DFT results

LuAuH (P-6m2) was studied in DFT (r2SCAN), where its net magnetic moment μ equals 0.00 μB/atom.